## MgTlF3 fluoroperovskite
DFT (r2SCAN) results
volume: 13.6 Å³ per atom

## MgLi2SnS4 (space group #121)
MACE-MPA-0 (machine-learned potential) results
volume: 22.5 Å³ per atom

## AsP5 (space group Cm)
HSE06+D3(BJ) results
volume: 18.5 Å³ per atom

## Sn2GeC5 (space group #6)
DFT (r2SCAN) results
volume: 15.6 Å³ per atom